Simulation summary

| formula | system | theory | remark | +1/0 trap level above the In₀.₅Ga₀.₅As valence band edge [eV] |
|---|---|---|---|---|
| an O vacancy near the interface of Al2O3 on cation-terminated In0.5Ga0.5As(001) | 5.8 Å into the amorphous Al2O3 from interface 2, the lower cation-terminated (001) face of In0.5Ga0.5As against Al2O3, at a site bonded to 3 Al | HISS | one site in one model; a metastable level in HSE06; not converged with the cell's size; the same calculation in HSE06 missed its lab check | 0.76 |